DFT results

Task: estimate the HSE06 on r2SCAN+rVV10 geometries result for wurtzite GaN doped with 16.7% Sc on the cation sites ((0001) epitaxial film, biaxial strain of +3%, alloy modelled by one Ga40Sc8N48 SQS, spatially uniform P reversal passing through hexagonal BN-like layers).
Answer: theoretical band gap (at the transition state) 2.87 eV

Q: What does HSE06 on r2SCAN+rVV10 geometries give for antipolar orthorhombic (Pbca) ZrO2 with Sn on 3.12% of the cation sites and uncompensated vacancies on 1.56% of the O sites (stress-free, one quasi-random Zr31SnO63 cell) (remark: not checked against measurements)?
A: The theoretical band gap (counting any defect levels) is 3.50 eV.